Calculated properties

| formula | system | method | remark | result |
|---|---|---|---|---|
| hydroxylated (11̄02) surface of α-Al₂O₃ at OH coverages of 4.1 nm⁻² (terminal) and 4.1 nm⁻² (bridging) | band of the rock of CH3 bonded to Si (the highest in wavenumber of 3 such; 3 modes per cell) at the reacting site after the step O-H* + SiMe3(NMe2) → O-SiMe3* + HNMe2, 1.2 nm² per periodic cell | rev-vdW-DF2 | not checked against measurements; the product may have lower forms | infrared intensity per cell for polarization perpendicular to the surface 13 km/mol |
| OH-terminated α-cristobalite SiO₂(101) with 4.9 single Si-OH groups per nm² | band of the Hf-O stretch of O bonded to Ga and Hf (mixed with the Ga-O stretch of O bonded to Ga and Hf; one mode per cell) at the reacting site after the step Ga-O-H* + HfCl4 → Ga-O-HfCl3* + HCl (earlier: GaMe3 binds at O-H and loses Me as CH4, then H2O replaces the grafted group's Me with OH, releasing CH4 (twice)), 1.6 nm² per periodic cell | PBEsol | not checked against measurements; another conformer than in r2SCAN+rVV10; the product may have lower forms | infrared intensity per cell for polarization perpendicular to the surface 190 km/mol |
| otherwise hydrogen-terminated Si(110) surface | band of the antisymmetric C-H stretch of CH3 bonded to Ga (4 modes per cell) at the reacting site after the step Ga(CH3)3(g) → Ga(CH3)2* + CH3* (at two bonded surface atoms (bare Si and bare Si)), 1.3 nm² per periodic cell | PBEsol | not checked against measurements; the product may have lower forms; rough, from few k-points | infrared intensity per cell, sum of the two in-plane polarizations 33 km/mol |
| Ge(100)-(2×1), with one SH and one H on each dimer, and every SH on the same side of the row | band of the Hf-S stretch of S bonded to Ge and Hf (mixed with the Ge-S stretch of S bonded to Ge and Hf; one mode per cell) at the reacting site after the step S-H* + HfCl4 → S-HfCl3* + HCl, 1.3 nm² cell | r2SCAN+rVV10 | not checked against measurements; the product may have lower forms | infrared intensity per cell for polarization perpendicular to the surface 0.3 km/mol |
| amorphous InGaZnO₄ with a surface OH density of 6.9 nm⁻² | band of the bend of OH bonded to two Zn (mixed with the twist of SiH2 bonded to two O; torsion of OH bonded to Si; the higher in wavenumber of 2 such; one mode per cell) at the reacting site after the step O-SiH3* + H2O → O-SiH2(OH)* + H2 (earlier: SiH3(NiPr2) binds at O-H and loses NiPr2 as HNiPr2), 1.2 nm² per periodic cell | r2SCAN+rVV10 | not checked against measurements; one small patch, and a learned potential made the glass; the product may have lower forms | infrared intensity per cell for polarization perpendicular to the surface 2.0 km/mol |
| hydroxylated monoclinic ZrO2(001), with 7.5 bridging OH per nm² | band of the O-H stretch of hydrogen-bonded OH bonded to two Zr (2 modes per cell) at the reacting site before the step O-H* + HfCl4 → O-HfCl3* + HCl, 1.1 nm² cell | r2SCAN+rVV10 | not checked against measurements | infrared intensity per cell for polarization perpendicular to the surface 9.3 km/mol |
| bare Rh(111) | band of the bend of CH bonded to two C and Rh (mixed with the C-C stretch of CH bonded to two C and Rh; the highest in wavenumber of 6 such; 2 modes per cell) at the reacting site after the step RuCp2 → Ru(C5H5)* + C5H5*, 1.0 nm² cell | r2SCAN+rVV10 | not checked against measurements; the product may have lower forms | infrared intensity per cell for polarization perpendicular to the surface 0.0 km/mol |
| β-Si3N4(0001) with 6.0 NH2 and 6.0 NH per nm² | band of the Mo-N stretch of N bonded to Mo and Si (mixed with the twist of NH2 bonded to two Si; Si-N stretch of N bonded to Mo and Si; one mode per cell) at the reacting site after the step N-H* + MoCl5 → N-MoCl4* + HCl, 1.5 nm² cell | PBEsol | not checked against measurements; other bonds also changed, which the equation doesn't show; the product may have lower forms | infrared intensity per cell for polarization perpendicular to the surface 140 km/mol |
| O/Ru(0001) at θ = 1/4 ML, hcp hollow sites, (2×2) | band of the antisymmetric Ru-O stretch of O bonded to three Ru and Si (one mode per cell) at the reacting site after the step SiMe3(NMe2) → SiMe3* + NMe2*, 1.0 nm² per periodic cell | PBEsol | not checked against measurements; the product may have lower forms | infrared intensity per cell for polarization perpendicular to the surface 0.0 km/mol |
| clean (001) surface of Si₀.₅Ge₀.₅, 2×1-reconstructed | band of the Si-H stretch of SiH2 bonded to C and Si (2 modes per cell) at the reacting site after the step SiH3CH3(g) → SiH2CH3* + H* (at the two atoms of one dimer (bare Si and bare Si)), 2.5 nm² per periodic cell | PBEsol | not checked against measurements; the product may have lower forms; rough, from few k-points | infrared intensity per cell, sum of the two in-plane polarizations 220 km/mol |
| hydroxylated monoclinic HfO2(001), with 7.6 bridging OH per nm² | band of the bend of OH bonded to two Hf (the 2nd highest in wavenumber of 4 such; one mode per cell) at the reacting site after the step O-H* + HfCl4 → O-HfCl3* + HCl, 1.1 nm² cell | r2SCAN+rVV10 | not checked against measurements; the product may have lower forms | infrared intensity per cell for polarization perpendicular to the surface 0.9 km/mol |
| adsorbate-free Co(0001) | band of the twist of CH2 bonded to C and S (mixed with the rock of CH3 bonded to C; the lower in wavenumber of 2 such; one mode per cell) at the reacting site after the step EtSH → SEt* + H* (EtSH dissociates at a bond to H), 0.8 nm² per periodic cell | r2SCAN+rVV10 | not checked against measurements; the product may have lower forms | infrared intensity per cell for polarization perpendicular to the surface 0.7 km/mol |
| hydroxyl-terminated hexagonal La₂O₃(0001) with a surface OH density of 10.0 nm⁻² | band of the O-H stretch of hydrogen-bonded OH bonded to three La (one mode per cell) at the reacting site after the step O-H* + O-HfCl3* → (O)2HfCl2* + HCl (earlier: HfCl4 binds at O-H and loses Cl as HCl), 1.2 nm² per periodic cell | PBEsol | not checked against measurements; one of several forms of this termination; the product may have lower forms | infrared intensity per cell for polarization perpendicular to the surface 80 km/mol |
| adsorbate-free Mo(110) | band of the C-H stretch of CH3 bonded to N (the lower in wavenumber of 2 such; 2 modes per cell) at the reacting site before the step NMe2* → NMe* + CH3* (earlier: NMe2 is adsorbed alone), 1.1 nm² per periodic cell | rev-vdW-DF2 | not checked against measurements | infrared intensity per cell for polarization perpendicular to the surface 11 km/mol |
| H₂S/zb-ZnS(110) (one molecule per top-layer Zn, 1/3 dissociated into SH and H) | band of the symmetric Hf-Cl stretch of Cl bonded to Hf (mixed with the Zn-S stretch of SH bonded to Hf and Zn; one mode per cell) at the reacting site after the step S-H* + HfCl4 → S-HfCl3* + HCl, 1.2 nm² per periodic cell | rev-vdW-DF2 | not checked against measurements; the product may have lower forms | infrared intensity per cell for polarization perpendicular to the surface 5.2 km/mol |
| adsorbate-free Ag(111) | band of the rock of CH3 bonded to N (the highest in wavenumber of 3 such; one mode per cell) at the reacting site after the step SiMe3(NMe2) → SiMe3* + NMe2*, 1.2 nm² per periodic cell | r2SCAN+rVV10 | not checked against measurements; the product may have lower forms | infrared intensity per cell for polarization perpendicular to the surface 1.0 km/mol |
| adsorbate-free Ir(111) | band of the Ir-H stretch of IrH bonded to 9 Ir (one mode per cell) at the reacting site before the step Br* + H* → HBr (earlier: HBr dissociates at a bond to H), 1.0 nm² per periodic cell | rev-vdW-DF2 | not checked against measurements | infrared intensity per cell for polarization perpendicular to the surface 0.6 km/mol |
| bare InAs(110) | band of the rock of CH3 bonded to Si (mixed with the antisymmetric Si-C stretch of CH3 bonded to Si; the 2nd highest in wavenumber of 3 such; 2 modes per cell) at the reacting site after the step SiMe3(NMe2) → SiMe3* + NMe2*, 1.6 nm² cell | r2SCAN+rVV10 | not checked against measurements; the product may have lower forms | infrared intensity per cell for polarization perpendicular to the surface 1.1 km/mol |